ligand redistribution VCl4(g) + SiH2I2(g) → VCl3I(g) + SiH2ClI(g) | transition-state theory with Eckart tunneling on ωB97M-V//ωB97X-D3(BJ) (remark: not checked against measurements) | log10 of the high-pressure-limit rate constant (cm³ molecule⁻¹ s⁻¹) at 100 °C: -28.9 | log10 of the high-pressure-limit rate constant (cm³ molecule⁻¹ s⁻¹) at 200 °C: -26.0 | log10 of the high-pressure-limit rate constant (cm³ molecule⁻¹ s⁻¹) at 300 °C: -24.0 | log10 of the high-pressure-limit rate constant (cm³ molecule⁻¹ s⁻¹) at 400 °C: -22.6
reconstructed amorphous Si3N4 with NH2 and NH, plus 0.9 HCl per nm², recoil ejection of Cl from the surface, Cl recoil perpendicular to and away from the surface, site 0.42 Å below the outermost atom, 1 Cl–Si surface bond, cell area 1.16 nm², 0 K | r2SCAN molecular dynamics (remark: not checked against measurements; a learned potential made the glass) | estimated outward kinetic energy of the ejected Cl atom after a recoil of 7.32 eV: 1.63 eV
low-cristobalite SiO2(101) with 4.9 single silanol groups per square nanometre, reaction O-Sb(NMe2)2* + H2O + H2O → O-Sb(NMe2)(OH)* + HNMe2 + H2O (co-reactant's ligand exchange; following O-H* + Sb(NMe2)3 → O-Sb(NMe2)2* + HNMe2; the grafted Sb is bonded to one O of the surface), 1.63 nm² supercell | RPBE//r2SCAN+rVV10 (remark: not checked against measurements) | E_ads of both co-adsorbed molecules before reaction (negative if bound): -0.60 eV | energy of the separated products relative to the separated reactants: -0.61 eV | E(separated products, best site found) − E(separated reactants): -0.73 eV | ΔE_rxn from the separated reactants to the adsorbed products, prior to desorption: -0.34 eV | energy change on desorption of both gaseous reaction products: -0.27 eV
Ti diffusion along the Σ11 (113)[1-10] symmetric tilt grain boundary in fcc Cu | r²SCAN (remark: this method missed its lab check) | ΔE_seg (reference: most stable solute site in bulk Cu, negative = segregation favored): -0.17 eV
a-InGaZnO4 surface with an areal OH density of 6.9 × 10¹⁴ cm⁻², reaction O-H* + In(NMe2)3 → O-In(NMe2)2* + HNMe2 (first ligand exchange), cell area 1.16 nm² | r2SCAN+rVV10 (remark: one patch of a glass that a learned potential made) | saddle-point distance R(H···N) of the bond formed in the reaction: 1.39 Å | saddle-point distance R(In···O) of the bond formed in the reaction: 3.59 Å | saddle-point distance R(O···H) of the bond broken in the reaction: 1.13 Å | saddle-point distance R(In···N) of the bond broken in the reaction: 2.12 Å
B substituting for Si at the coincidence interface of tetragonal MoSi2(110) with TiN(001), one solute atom per 1.06 nm², matched at 6:12 surface cells, rotated by 1.7°, TiN strained by 2.7% and -3.8% | RPBE (remark: the same calculation in r2SCAN missed its lab check; an idealized interface, with no sites tried inside the TiN) | Rice-Wang change in work of separation per solute atom, solute on the MoSi2 fracture surface (negative if embrittling): 0.56 eV
RhCl(CO)2 adsorbed on the Cl-precovered (5.9 nm⁻²), Al/Rh-terminated RhAl(110) surface, supercell area of 1.01 nm² | optB88-vdW//rev-vdW-DF2 (remark: the same calculation in rev-vdW-DF2 missed its lab check on clean surfaces; an adsorbed state may be short-lived) | chemisorption or physisorption energy (negative if bound): -2.18 eV
Si2H6 adsorbed on Mo(110) precovered with 3.6 Br per nm², 1.12 nm² cell | RPBE//rev-vdW-DF2 (remark: the same calculation in rev-vdW-DF2 missed its lab check on clean surfaces; an adsorbate has partly split; it may split as it lands) | chemisorption or physisorption energy (negative if bound): -2.55 eV
c-boron nitride, vacancy–S complex (V(B)–S(N)), charge -1, spin 1/2, about C3v symmetry, nucleus: B with 4 N at 1.49 to 1.58 Å, 2.83 Å from the atom with the most spin, mean of 6 alike | r2SCAN on HSE06 geometries | ¹¹B quadrupolar coupling constant CQ: -0.94 MHz | Voronoi spin population of the atom: -0.003 electrons
diamond cubic elemental silicon (space group Fd-3m), B–Au complex (B(Si)–Au(Si)), total spin moment of 2 μB in the 0 charge state and 3 μB in the -1 charge state | r²SCAN (remark: the spin is unsure; the pair isn't bound at some charges; such barriers missed their lab check, and real ones can be far lower) | electron capture barrier Eb (classical, CCD, initial charge state q = 0): 0.30 eV | activation barrier for capture of an electron at charge 0, Marcus model: 0.42 eV | Eb (Marcus), hole capture, q = -1: 0.60 eV
SiH2I adsorbed on Ni-terminated δ-Ni2Si(100) (axes b < a < c) precovered with 22.9 Ni per nm², 1.05 nm² cell | RPBE//rev-vdW-DF2 (remark: the same calculation in rev-vdW-DF2 missed its lab check on clean surfaces; an adsorbed state may be short-lived) | E_form (ref. SiH4(g), HI(g), H2(g)): -2.27 eV
CdF2(111) surface, reaction Cd* + 2 F* + Hacac(g) → Cd vacancy + CdF(acac)(g) + HF(g) at a top Cd atom (originally bonded to 7 F), 1.50 nm² supercell | RPBE//r2SCAN+rVV10 (remark: r2SCAN+rVV10 missed its lab check on which materials etch) | energy of the overall reaction per atom removed: 2.28 eV
the gas-phase ligand exchange Rh(acac)(cod) + SiH2I2 → Rh(cod)I + SiH2IOC(CH3)(CHC(CH3)(O)), acac: acetylacetonate, cod: 1,5-cyclooctadiene | PW6B95-D3(BJ)//ωB97X-D3(BJ) (remark: not checked against measurements) | heat of reaction ΔH at 298 K: 17.6 kJ/mol
H-covered Ge(110), neutral Se atom on Ge's site, 1.36 nm² cell | r2SCAN+rVV10 (remark: the dopant has lost some of that site's bonds) | mean Se–host bond length with Se in the top atomic layer: 2.52 Å | mean bond length of Se to its host neighbors in the outermost layer, with that site's H taken off: 2.43 Å
a-InGaZnO (In:Ga:Zn = 2:1:3), Zn atom (bonded to 4 O at 1.86 to 2.06 Å), defect-free, melt-quenched sample 6 | LAK on r2SCAN geometries (remark: such values missed their lab check; a learned potential made the glass) | C_Q (e²qQ/h) of ⁶⁷Zn: -22.0 MHz
Cl-substituted 2H-MoS2 (P63/mmc, 1.56% of S replaced, N_Cl = 5.8×10²⁰ cm⁻³), layered bulk, q = 0 dopants in a periodic supercell, cell fixed at the host r2SCAN+rVV10 lattice, dopant site m, spin-orbit coupling not included | LAK on r2SCAN+rVV10 geometries (remark: not checked against measurements; another form is close in energy, and other methods may prefer it; other states lie between the host-like edges) | theoretical Eg(doped) − Eg(undoped), taken between host-like band edges: -0.006 eV